Formula  Symmetry  Case  Method  Remark  Result
As₂Se₃ glass  -  reaction As-As + HCl → As-Cl + H-As of one molecule with one As-As bond, at one 2.53 Å bond picked for a low product, with the attacked As bonded to 2 Se and 1 As, and the leaving As to 1 Se and 2 As at angles of 85° and 95° to the bond  r²SCAN on r²SCAN+rVV10 geometries  not checked against measurements; a learned potential made the glass  energy of the molecule beside the bond before it reacts (relative to the free gas and the empty glass) 0.31 eV
the aqueous cleavage of the Si-Ge bond of SiF3-Ge(SiH3)3 (a cluster model of SiGe) by OH⁻  -  3 further explicit waters, etchant at 1 mol/L, associative path  ωB97M-V/SMD//B3LYP-D4  this method missed its lab check; in ωB97M-V/SMD it lies below a neighboring minimum, so is no barrier from that side  Gibbs energy of the fourth transition state relative to the separated reactants (H transfer, 25 °C) -64.5 kJ/mol; Gibbs energy of the fifth transition state relative to the separated reactants (H transfer, 25 °C) -62.3 kJ/mol
splitting of surface-bound Si₃H₈ into surface-bound SiH₃SiH₂SiH₂ and H on the Co/Si-terminated (100) face of CoSi already carrying 8.5 adsorbed chlorine atoms per square nanometer  -  supercell area of 1.17 nm²  rev-vdW-DF2  this method missed its lab check on clean surfaces' barriers; the surface itself rearranges; the layer rearranges into a higher form than its reference, and a lower one may exist  reverse activation barrier from the separately adsorbed products 0.33 eV; energy of the transition state relative to the gas-phase reactant 0.54 eV
amorphous indium zinc oxide with an atomic In:Zn ratio of 1:3  -  Zn atom (bonded to 4 O; 3.22 Å from the defect) at an O vacancy with one H 2.2 Å away (charge -1; as H on metal; the missing O was bonded to 1 In and 3 Zn; the metals nearest to the vacant site are Zn at 1.6 Å, In at 1.9 Å, Zn at 2.1 Å, Zn at 2.2 Å and Zn at 3.2 Å)  HSE06 on r²SCAN geometries  such values missed their lab check; a learned potential made the glass; the structure isn't a minimum in HSE06; it may ionize in a larger cell; metals trap two of the electrons, and in HSE06 such forms are almost never as stable as charge +1  quadrupole coupling C_Q of ⁶⁷Zn 24.0 MHz
the reaction Ru(tmm)(CO)3* → Ru(tmm)(CO)2* + CO* on Al-terminated RuAl(100) precovered with 5.0 C2H5 per nm²  -  1.61 nm² cell, tmm: trimethylenemethane  harmonic transition-state theory on RPBE//rev-vdW-DF2  DFT didn't follow the whole path; may be too fast, as any rise to the separated fragments isn't counted  log10 of the reaction probability per collision from the gas (300 °C, if the layer doesn't block it) -48.4
amorphous gallium zinc oxide with an atomic Ga:Zn ratio of 2:1  -  Ga atom (bonded to 4 O; 3.13 Å from the defect) at interstitial H (charge +1; as a hydroxyl; nearest metals Ga at 2.4 Å, Zn at 2.5 Å, Ga at 2.6 Å, Ga at 3.0 Å and Ga at 3.1 Å)  DFT-r2SCAN  not checked against measurements; a learned potential made the glass; without the cell's charged background, about 0.2 eV higher per unit of positive charge; with the core hole its sign may differ  initial-state Ga 1s binding-energy shift (relative to its element's mean in the defect-free film) -0.13 eV; initial-state Ga 1s binding-energy shift (relative to the same atom without the defect) 0.22 eV
ligand-exchange intermediate for Zr(CH₃)₂Cl₂(g) + Al(CH₃)₃(g) → Zr(CH₃)₃Cl(g) + Al(CH₃)₂Cl(g)  -  spin singlet, original and newly formed bonds coexisting  ωB97X-D3(BJ)  -  entropy at 298 K and 1 bar relative to the separated reactants -200.2 J/(mol K); Zr-Al distance (additional bond between the two reactants) 2.81 Å; Zr-Al Mayer bond order (additional bond between the two reactants) 0.14; Zr-C distance (additional bond between the two reactants) 2.70 Å; Zr-C Mayer bond order (additional bond between the two reactants) 0.29; total Hirshfeld charge on the first reactant's atoms -0.08 e
unsupported 6-cation-layer (010) slab cleaved from ferroelectric o-ZrO₂ (Pca21)  -  polar axis c, 2×1 cell, bare, doped with 2 N for O and 1 O vacancy per 54 Å² cell, dopants in the second cation layer  r²SCAN on r²SCAN+rVV10 geometries  the same calculation in r2SCAN+rVV10 missed its lab check; the doped film is only metastable; includes a rearrangement of a face with the dopants in the middle  segregation energy from the film's middle (negative if favorable) -0.076 eV per N
the gas-phase dissociation W(CO)5(py) → W(CO)4(py) + CO  -  py: pyridine  r²SCAN-D4//ωB97X-D3(BJ)  not checked against measurements  bond dissociation energy at 0 K 1.96 eV
SiH₃CH₃ on Si-terminated PtSi(011) (cell axes b < a < c) pre-covered with 5.1 F/nm²  -  supercell area of 1.58 nm²  rev-vdW-DF2  it may split as it lands  shortest bond from adsorbate H to surface Pt 1.98 Å; C-H bond length within the adsorbate 1.10 Å; C-Si bond length within the adsorbate 1.86 Å; longest Si-H bond length within the adsorbate 1.57 Å
bare W(110)  -  band of the rock of CH3 bonded to Si and W (mixed with the rock of CH3 bonded to Si; the higher in wavenumber of 2 such; one mode per cell) at the reacting site after the step SiMe3(NMe2) → SiMe3* + NMe2*, 1.1 nm² cell  r²SCAN+rVV10  not checked against measurements; the product may have lower forms  infrared intensity (per cell, field normal to the surface) 23 km/mol
amorphous multicomponent oxide with In, Ga and Zn cations in a mole ratio of 1:2:1  -  In atom (bonded to 5 O at 2.05 to 2.28 Å), quenched structure 5, no defects  LAK on r²SCAN geometries  such values missed their lab check, which had only other elements; a learned potential made the glass  quadrupole coupling C_Q of ¹¹⁵In 92 MHz
amorphous indium gallium oxide with an atomic In:Ga ratio of 3:1  -  hydroxyl's H at an O vacancy holding two H (charge +2)  LAK on r²SCAN geometries  such values missed their lab check, which had only other elements; a learned potential made the glass; some sites include a lasting rearrangement of the glass  size of the quadrupole coupling C_Q of ²H (mean over 8 sites) 0.227 MHz; size of the quadrupole coupling C_Q of ²H (lowest of 8 sites) 0.147 MHz; size of the quadrupole coupling C_Q of ²H (highest of 8 sites) 0.290 MHz; scatter (1σ) of the size of the quadrupole coupling C_Q of ²H (over 8 sites) 0.050 MHz; size of the quadrupole coupling C_Q of ²H (mean over the 4 sites where its O is bonded to 2 In and 1 Ga) 0.242 MHz; size of the quadrupole coupling C_Q of ²H (mean over the 3 sites where its O is bonded to 3 In) 0.212 MHz
the gas-phase addition MoO2Cl2 + H2S → MoO(OH)(SH)Cl2  -  -  ωB97M-V//ωB97X-D3(BJ)  not checked against measurements  reaction enthalpy at 298 K 23.8 kJ/mol; Gibbs energy of reaction at 100 °C and 1 bar 79.6 kJ/mol; Gibbs energy of reaction at 200 °C and 1 bar 94.5 kJ/mol; Gibbs energy of reaction at 300 °C and 1 bar 109.1 kJ/mol; Gibbs energy of reaction at 400 °C and 1 bar 123.4 kJ/mol
bare (0001)-oriented slab of hexagonal La₂O₃  -  Cl atom (bonded to Si, and to La of the surface) of intact adsorbed SiMe3Cl, adsorbed at an areal density of 0.83/nm²  PBEsol ΔSCF on r²SCAN+rVV10 geometries  not checked against measurements; at best metastable, as a reacted form is lower; a little less sure, as it converged slowly  core-level Cl 2p3/2 binding-energy shift (relative to Cl bonded to Si in gaseous SiMe3Cl) -0.61 eV
a single Co adatom on Zn(0001)  -  -  transition-state theory on RPBE with r²SCAN+rVV10's prefactor  the same calculation in r2SCAN+rVV10 missed its lab check on barriers; the adatom is metastable, as it's lower once it enters or rearranges the surface; functionals disagree on its spin  rate per path of hopping in the easiest direction (25 °C) 8.8e+07 s⁻¹; rate per path of hopping in the easiest direction (100 °C) 7.3e+08 s⁻¹; rate per path of hopping in the easiest direction (250 °C) 8.1e+09 s⁻¹; rate per path of hopping in the easiest direction (400 °C) 3.1e+10 s⁻¹
h-BN  P63/mmc  Be on B's site next to C on N's site, at the measured lattice, charge 0, spin 1, about C2v symmetry, nucleus: B with 3 N at 1.41 to 1.47 Å, 3.05 Å from the atom with the most spin, mean of 2 alike  r²SCAN on HSE06 geometries  the ground state is unsure  quadrupole coupling eQVzz/h of ¹¹B 3.80 MHz; net spin on the atom (in its Voronoi cell) 0.004 electrons
α-Ga₂O₃ (R-3c) containing 2.6×10²¹ cm⁻³ substitutional Mo on Ga sites (6.25% site fraction)  -  periodic dopants in the neutral charge state, lattice vectors of the r2SCAN-relaxed undoped host, spin-orbit effects omitted  DFT-r2SCAN  not checked against measurements  magnetic moment per dopant 3 μB; magnetic moment on Mo 2.48 μB; magnetic moment on Mo's neighbors 0.14 μB
an antiparallel bilayer of CdI2-type PbBr2 midway between AbC AcB and AbC BaC stacking  -  sites lettered from the bottom, anions in capitals  r²SCAN+rVV10  not checked against measurements  energy relative to AbC AcB stacking 20.46 meV per unit cell; interlayer spacing between the facing atomic planes 3.160 Å
alpha-Al2O3  R-3c  Ge on Al's site next to Ge on Al's site, charge -1, spin 1/2, about C1 symmetry, nucleus: Al with 6 O at 1.82 to 1.99 Å, 2.85 Å from the atom with the most spin  r²SCAN on HSE06 geometries  this charge is never the stable one; the isotropic part lacks core polarization  isotropic ²⁷Al hyperfine coupling a -4.84 MHz; axial ²⁷Al hyperfine coupling b (A∥ = a + 2b) 0.47 MHz
cubic indium oxide  -  complex formed by a Si substitutional on In and a Zn substitutional on In, charge +1, spin 1/2, on the In site with 6 O at a mean 2.19 Å and the In site with 6 O at a mean 2.19 Å, about C1 symmetry, nucleus: O with 3 In at 2.12 to 2.20 Å and 1 O at 2.23 Å, with the most spin  r²SCAN on HSE06 geometries  a lower, rearranged state exists; in a test radical the isotropic part was over 25% off the all-electron value  isotropic ¹⁷O hyperfine coupling a -92.9 MHz; axial ¹⁷O hyperfine coupling b (A∥ = a + 2b) -85.1 MHz
single Y atom adsorbed on Ir(111)  -  -  RPBE  the same calculation in r2SCAN+rVV10 missed its lab check on barriers  hopping diffusion barrier in the easiest direction 0.231 eV
Ge-Ge bond cleavage in Ge(GeH₃)(OH)₂-GeH₃ (a cluster model of germanium) by HF₂⁻ in aqueous solution  -  4 extra explicit H2O, [etchant] = 1 M, associative pathway  ωB97M-V/C-PCM//B3LYP-D4  this method missed its lab check  Gibbs energy of the reactant complex relative to the separated reactants (25 °C) 10.4 kJ/mol; Gibbs energy of the first transition state relative to the separated reactants (Ge-F forms, 25 °C) 54.4 kJ/mol; Gibbs energy of the first intermediate relative to the separated reactants (adduct, 25 °C) 31.2 kJ/mol; Gibbs energy of the second transition state relative to the separated reactants (Ge-Ge breaks and H transfer, 25 °C) 99.0 kJ/mol; Gibbs energy of the second intermediate relative to the separated reactants (with the bond broken and a new group on the center, 25 °C) 99.0 kJ/mol; Gibbs energy of the third transition state relative to the separated reactants (H transfer, 25 °C) 111.9 kJ/mol
diffusion of subsurface B toward the Cu(100) surface  -  B areal density 1.7 nm⁻², from the energetically preferred site 2.15–4.3 Å below the surface to that in the top 2.15 Å  RPBE on rescaled rev-vdW-DF2 geometries  not checked against measurements; a whole plane shifted sideways, so it may depend on the slab's size  overall barrier (without zero-point energy) 0.62 eV